DFT results

crystal & space group & theory & remark & result \\
\hline
YSc2Ga9 & P4/mmm & r²SCAN & metallic, and in good metals electrons carry most of the heat & ratio of bulk modulus to shear modulus 1.91; vl 4.60 km s⁻¹; speed of sound (transverse waves) 2.56 km s⁻¹; mean acoustic wave velocity 2.85 km s⁻¹; Debye temperature 326 K; κ_min 0.80 W/m·K \\
YBa5O6 & C2/m & r²SCAN & - & NN Y–O separation 2.35 angstrom; NN Ba–O separation 2.67 angstrom \\
ZnYCsO3 & Cmcm & r²SCAN & - & energy above the ground-state hull 22 meV per atom; atomization energy per atom 4.93 eV per atom; mass per unit volume 5.12 g/cc \\
VCoAl & Cmcm & r²SCAN & - & elastic constant C11 276 GPa; elastic constant C12 109 GPa; elastic constant C13 109 GPa; elastic constant C22 368 GPa; elastic constant C23 77.0 GPa; elastic constant C33 346 GPa \\